DFT results

r2SCAN gives an In atom (neighbours O at 2.09, 2.10 and 2.15 Å; H at 1.75 Å; nearest metal Ga at 3.05 Å; 1.75 Å from the defect) at an O vacancy holding one H (charge 0; as H on metal; the missing O was bonded to 2 In and 2 Zn; nearest metals In at 2.1 Å, Zn at 2.4 Å, In at 2.4 Å, Zn at 2.6 Å and Ga at 4.1 Å) in a-InGaZnO4 at a low density of 5.24 g/cm³ (remark: a learned potential made the glass; this form is never the stable one in HSE06) an atomic s spin population ρs in the PAW sphere of 0.028 electrons, a p-orbital spin population in the atom's PAW sphere of 0.019 electrons and a d-projected spin population within the atomic PAW sphere of 0.001 electrons. LAK on r2SCAN geometries gives an O atom (neighbours Ga at 1.91 Å (which has 4 O), Ga at 1.96 Å (4 O), Ga at 1.99 Å (4 O); 2.26 Å from the defect) at an O vacancy holding one H (charge 0; as H on metal; the missing O was bonded to 3 Ga; nearest metals Ga at 1.8 Å, Ga at 2.0 Å, Ga at 2.6 Å, Ga at 2.7 Å and Ga at 3.0 Å) in Ga2O3 in the amorphous state (remark: a learned potential made the glass; it may ionize in a larger cell; this form is never the stable one in HSE06) an atomic s spin population ρs in the PAW sphere of 0.021 electrons and a p-orbital spin population in the atom's PAW sphere of 0.064 electrons.